Calculated properties

crystal & space group & case & method & remark & result \\
\hline
clean Ge(001)-2x1 & - & reaction C2H2(g) → C2H2* (addition to dangling bonds; one C atom bonds to each site) at neighbouring atoms of two dimers in one row (bare Ge and bare Ge), periodic surface cell, 2.56 nm² & r2SCAN+rVV10 & - & zero-point energy correction to the activation energy from the adsorbed state -0.01 eV; zero-point correction to E_TS, with the separated reactants as the zero of energy 0.01 eV; ZPE(adsorbed state before reaction) − ZPE(separated reactants) 0.02 eV; ΔE_ZPE of the product state, referenced to the separated reactants 0.10 eV \\
a-InGaZnO4 cooled at a rate of 3 × 10¹² K/s & - & In atom (bonded to 5 O; 2.69 Å from the defect) at interstitial H (charge +1; as a hydroxyl; nearest metals In at 2.5 Å, In at 2.7 Å, In at 2.7 Å, Zn at 2.7 Å and Ga at 2.7 Å) & r2SCAN meta-GGA & not checked against measurements; a learned potential made the glass; without the cell's charged background, about 0.2 eV higher per unit of positive charge; with the core hole its sign may differ & initial-state In 1s binding energy relative to the average for indium in the defect-free film 0.43 eV; In 1s binding energy shift without final-state effects, relative to the same atom in the absence of the defect 0.51 eV \\
NH/TiN(111) (1 ML, adsorbed at the next-layer N sites) & - & Mo(CO)6 adsorbed, simulation cell cross-section 0.93 nm² & transition-state theory on r2SCAN+rVV10 & not checked against measurements & Arrhenius activation energy of molecular desorption at 250 °C 0.36 eV; log10(ν_des / s⁻¹) for desorption of the intact molecule at 250 °C 16.3; log10 of the rate constant for non-dissociative desorption in s⁻¹ at 150 °C 12.0; log10 of the rate constant for non-dissociative desorption in s⁻¹ at 250 °C 12.9 \\
amorphous phase of In-Ga-Zn-O with 2:1:2 cation stoichiometry & - & In atom (bonded to 6 O; to 5 O without the defect; 2.71 Å from the defect) at interstitial H (charge -1; as a hydroxyl; nearest metals Zn at 2.6 Å, In at 2.7 Å, In at 2.7 Å, In at 2.8 Å and Zn at 3.0 Å) & LAK on r2SCAN geometries & such values missed their lab check, which had only other elements; a learned potential made the glass; metals trap two of the electrons, and in HSE06 such forms are almost never as stable as charge +1; includes a lasting rearrangement of the glass & C_Q(¹¹⁵In) -136 MHz \\
free-standing (100) slab of tetragonal (P42/nmc) HfO2 with 8 cation layers & - & Miller indices referred to a 3.6 × 3.6 × 5.2 Å cell, 4 H2O adsorbed per 37 Å² surface cell on each side & r2SCAN+rVV10 & not checked against measurements; it may have no barrier to the lower form; some molecules are loosely bound and turn easily; sensitive to the arrangement of H; only metastable; the k-mesh can miss a band edge & EA (bulk band edge, higher-vacuum-level surface) 2.18 eV; electron affinity from the bulk CBM at the surface with the lower vacuum level 1.60 eV \\
an O vacancy with added 2 F near the interface of amorphous HfO2 on amorphous In3GaZn2O8 & - & 0.0 Å into the amorphous HfO2 from interface 2 & TASK & one site in one model; shallow levels aren't counted & thermodynamically stable charge state for all Fermi levels in the gap of amorphous In3GaZn2O8 0.00 e \\
diamond (carbon) & - & manganese on a lattice site, [defect] = 1×10²⁰ cm⁻³, q = -1, ignoring scattering from mobile carriers & r2SCAN + T-matrix and Boltzmann transport & this method missed its lab check on dopants that give free carriers & average phonon-defect relaxation rate 1/τ at 4 THz, mass mismatch only 0.68 ns⁻¹; average phonon-defect relaxation rate 1/τ at 6 THz, mass mismatch only 5.0 ns⁻¹; average phonon-defect relaxation rate 1/τ at 8 THz, mass mismatch only 31 ns⁻¹; average phonon-defect relaxation rate 1/τ at 12 THz, mass mismatch only 370 ns⁻¹; average phonon-defect relaxation rate 1/τ at 16 THz, mass mismatch only 92 ns⁻¹; average phonon-defect relaxation rate 1/τ at 24 THz, mass mismatch only 74 ns⁻¹ \\
bare (110) face of tungsten & - & trimethylaluminium adsorbed on a full inhibitor layer of butanethiol (bound by BuSH → C4H9* + S* + ½ H2; 2.7 per nm²), less one molecule per cell,, simulation cell cross-section 1.48 nm² & transition-state theory on optB88-vdW//r2SCAN+rVV10 & not checked against measurements; with estimated vibrations & Arrhenius activation energy of molecular desorption at 250 °C 1.57 eV; log10 of the rate constant for non-dissociative desorption in s⁻¹ at 150 °C 0.6; log10 of the rate constant for non-dissociative desorption in s⁻¹ at 250 °C 4.2; log10 of the rate constant for non-dissociative desorption in s⁻¹ at 350 °C 6.6 \\
TiI4 adsorbed on Si/Ti-terminated C54-TiSi2(131) (axes a < b < c) & - & - & detailed balance with unit sticking on r2SCAN+rVV10//rev-vdW-DF2 & the same calculation in rev-vdW-DF2 missed its lab check on binding energies; some starts fell apart, so it may be short-lived & log10(k_d/s⁻¹) for desorption at 200 °C -26.5; log10(k_d/s⁻¹) for desorption at 300 °C -18.8; log10(k_d/s⁻¹) for desorption at 400 °C -13.4 \\
aluminum & Fm-3m, No. 225 & glide on (111) with slip vector 1/2[1-10] & RPBE on r2SCAN geometries & not checked against measurements & unstable stacking fault energy γ_usf with in-plane relaxation also allowed 154 mJ/m² \\
bare Mo(110) & - & MoO2Cl2 adsorbed on a full inhibitor layer of hexafluoroacetylacetone (enol) (bound by Hhfac → C5HO2F6* + ½ H2; 2.6 per nm²), less one molecule per cell,, 1.54 nm² cell & r2SCAN+rVV10 & - & closest-contact distance r_min from adsorbate Mo to surface Mo 2.71 Å; shortest distance from the molecule's O to the surface's Mo 2.00 Å; vertical position of the precursor's Mo atom relative to the topmost non-hydrogen atom of the unperturbed layer, positive above -2.2 Å; net molecular charge in the adsorbed state (Bader partitioning) -1.46 e \\
amorphous In-Ga-Zn oxide (In:Ga:Zn = 3:1:2) & - & Zn atom (bonded to 4 O at 1.91 to 1.99 Å), defect-free, quenched sample 2 & r2SCAN with semicore states & such values missed their lab check; a learned potential made the glass & electric quadrupole interaction constant C_Q(⁶⁷Zn) -19.7 MHz \\